DFT results

Formula	Symmetry	Theory	Remark	Mixing energy relative to BaSnO3 and BaTaO3 in the Pm-3m structure [meV/atom]
Ba2TaSnO6	Fm-3m	SevenNet-0 (machine-learned potential)	doubtful: the cell and its end members may not have kept one structure	-27.48